DFT-LDA run on Pd5Au2Cu [I4/mmm, #139] finished: density of states within about 0.4 eV of the Fermi level = 1.117 states/eV per atom
r2SCAN meta-GGA run on W4Mo [I4/m], V substituting for Mo, 1 in 5 finished: density of states within about 0.4 eV of the Fermi level = 0.453 states/eV per atom
HSE06 hybrid DFT run on Sc3IrGa2Al3 [P-62m, #189] finished: calculated band gap = 0.00 eV
HISS run on NaInSi2O6(001) surface [C2/c, #15], 7.7 Å thick layer finished: calculated band gap = 3.74 eV
HSE06 hybrid DFT run on zircon-type gadolinium orthovanadate, point defect Ti_{Gd}, substitution level 1/6 (remark: doubtful: it includes the strain energy of another functional's geometry) finished: substitution energy = 3.49 eV
r2SCAN meta-GGA run on PtPdSi2(010) surface [Pmc2_1, #26], 18.0 Å thick layer finished: density of states within about 0.2 eV of the Fermi level = 0.404 states/eV per atom
r2SCAN meta-GGA run on Nb3V5(100) surface [Cmmm, #65], 7.8 Å thick layer finished: work function = 3.68 eV
HSE06 hybrid DFT run on Pt3S2Te2Se2, sheet finished: calculated band gap = 1.29 eV
DFT (PBEsol) run on La5FeAg2(010) surface [Pbam, #55], 12.2 Å thick layer finished: mean distance to the nearest neighbour = 2.775 Å, distance between the film's outermost nuclei = 10.61 Å, shortest distance between two atoms = 2.367 Å
MVS run on CuAs3O8 [C2/m, #12], point defect Ge_{As} (6-fold site), substitution level 1/12 finished: net spin moment of the cell = 1 μB, largest spin moment on one atom = 0.224 μB
r2SCAN meta-GGA run on Al6N5P [P31m, #157], neutral point defect V_{N} (site 2 of 2), 36-atom supercell, referenced to the pure elements finished: defect formation energy = 5.61 eV
DFT (PBEsol) run on LaFe2C2(010) surface [Fddd, #70], 8.5 Å thick layer finished: work function = 3.41 eV
HSE06 hybrid DFT run on L12-ordered CoPt3, point defect Rh_{Co}, substitution level 1/8 (remark: doubtful) finished: net spin moment of the cell = 25.8 μB
SevenNet-0+D3(BJ) (machine-learned potential) run on hexagonal chromium disilicide, point defect Cl_{Si}, substitution level 1/18 (remark: doubtful) finished: substitution energy = 2.85 eV
DFT (PBEsol) run on BiAlTe3(001) surface [P2_1/m, #11], 21.4 Å thick layer finished: work function = 4.12 eV
r2SCAN meta-GGA run on dicobalt germanide [P4/nmm, #129], neutral point defect B_{i}, 24 atoms per supercell finished: density of states within about 0.4 eV of the Fermi level = 0.754 states/eV per atom, spin polarisation near the Fermi level = -45.58 %, net spin moment of the cell = 14.91 μB, largest spin moment on one atom = 1.655 μB